Crystal  Space group  System  Method  Remark  Result
Pd$_{16}$S$_{7}$  I$\bar{4}$3m, no. 217  structure optimized with r2SCAN  PBEsol + Boltzmann transport with a constant mean free path  the same calculation in r2SCAN missed its lab check  apparent carrier concentration from the magnitude of the mean Hall coefficient at 295 K 1.26 ×10²² cm⁻³; 295 K Hall mobility per nm of MFP 1.89 cm²/Vs
amorphous oxide with a metal composition of In:Ga:Zn = 1:1:2  -  O atom (neighbours Ga at 1.82 Å (which has 4 O), Ga at 1.86 Å (4 O), Zn at 2.03 Å (4 O)), undefected host, quenched structure no. 5  r2SCAN ΔSCF  not checked against measurements; a learned potential made the glass  ΔBE(O 1s) relative to the O mean in the defect-free film 0.72 eV
amorphous oxide with a metal composition of In:Ga:Zn = 1:3:2  -  Zn atom (bonded to 5 O at 1.93 to 2.47 Å), undefected host, quenched structure no. 3  LAK on r2SCAN geometries  such values missed their lab check; a learned potential made the glass  ⁶⁷Zn NQCC (C_Q) 22.1 MHz
gas-phase dissociation GeCl2(PMe3) → GeCl(PMe3) + Cl  -  -  ωB97M-V//ωB97X-D3(BJ)  not checked against measurements  D_0 4.01 eV